DFT results

orthorhombic VLaN2F2 in Imma was studied in GGA-PBE (remark: doubtful: it includes the strain energy of another functional's geometry), where its heat of formation equals -2.10 eV/atom.

monoclinic GaIn4Sb3As2 in Cm was studied in SevenNet-0 (machine-learned potential), where its heat of formation equals -0.16 eV/atom.

Pd2Pt4Ge3 in Amm2 was studied in PET-MAD-S 1.6 (machine-learned potential), where its heat of formation equals -0.43 eV/atom.

Within GGA-PBEsol, Ga3Al2InSb6 in Cm is found to have a heat of formation of 0.02 eV/atom.

zinc-blende aluminium antimonide was studied in r2SCAN+D3(BJ), where its heat of formation equals -0.22 eV/atom. In experiments on it, the formation enthalpy is -50.2 kJ/mol, or -0.26 eV/atom (zincblende, 300 K).

orthorhombic zirconium(IV) oxide in Pca21 was studied in r²SCAN (remark: doubtful: it includes the strain energy of another functional's geometry), where its heat of formation equals -3.78 eV/atom. In experiments on ZrO2 (baddeleyite, P21/c), the formation enthalpy is -258.2 kcal/mol, or -3.732 eV/atom.

Within PET-OMat-S (machine-learned potential), ZrSc2N3 in Immm is found to have a heat of formation of -1.97 eV/atom.

Sc2Ta2AlGa3Si4 in C2 was studied in GGA-PBEsol (remark: doubtful: it includes the strain energy of another functional's geometry), where its heat of formation equals -0.34 eV/atom.

trigonal NbSSe in P-3m1 was studied in GGA-PBEsol (remark: doubtful: it includes the strain energy of another functional's geometry), where its heat of formation equals -1.01 eV/atom.

trigonal Si6Ge5Sn in P3m1 was studied in PET-OMat-S (machine-learned potential), where its heat of formation equals 0.06 eV/atom.

Within DFT-LDA, orthorhombic NiPdSi2 in Pmn21 (remark: doubtful: it includes the strain energy of another functional's geometry) is found to have a heat of formation of -0.57 eV/atom.

D022 titanium trialuminide was studied in MACE-MPA-0 (machine-learned potential), where its heat of formation equals -0.41 eV/atom. Experiment gives TiAl3 (I4/mmm) a formation enthalpy of -142.3 kJ/mol (γ).

An atomically thin sheet of trigonal TiSSe in P3m1 (1-layer slab) was studied in MS2 (remark: doubtful: it includes the strain energy of another functional's geometry), where its heat of formation equals -1.31 eV/atom.

Within GGA-PBE, orthorhombic TaVCaSrO6 in Pmmm is found to have a heat of formation of -2.84 eV/atom.

tetragonal NbTaP2O10 in P4mm was studied in GGA-PBEsol, where its heat of formation equals -2.62 eV/atom.

monoclinic MoTiS4 in Cm was studied in PET-MAD-S 1.6 (machine-learned potential) (remark: doubtful: it includes the strain energy of another functional's geometry), where its heat of formation equals -1.12 eV/atom.

orthorhombic Fe4CaSrAs4 in Cmmm was studied in MACE-MPA-0 (machine-learned potential), where its heat of formation equals -0.52 eV/atom.

orthorhombic HgPb3SeTe3 in Amm2 was studied in DFT-LDA, where its heat of formation equals -0.34 eV/atom.

Rb2Cu2Cl3Br3 in Cm was studied in GGA-PBEsol, where its heat of formation equals -1.07 eV/atom.

Within PBE+rVV10L, a sheet of TiSnS2Se2 in C2/m (1 layer) (remark: doubtful: it includes the strain energy of another functional's geometry) is found to have a heat of formation of -0.70 eV/atom.

Within PET-MAD-S 1.6 (machine-learned potential), monoclinic ordered Ge0.75Si1.25C in Pm is found to have a heat of formation of 0.60 eV/atom.

orthorhombic MnNb2TiP2 in Pmn21 was studied in r2SCAN+rVV10 (remark: doubtful: it includes the strain energy of another functional's geometry), where its heat of formation equals -0.95 eV/atom.

Within revPBE, orthorhombic AlGa2AsSb2 in Imm2 is found to have a heat of formation of -0.25 eV/atom.

Within GGA-PBEsol, gamma-Ge3N4 in Fd-3m is found to have a heat of formation of -0.11 eV/atom. In the lab, Ge3N4 (phase not stated) shows a formation enthalpy of -15.7 kcal/mol, or -0.0973 eV/atom (298 K).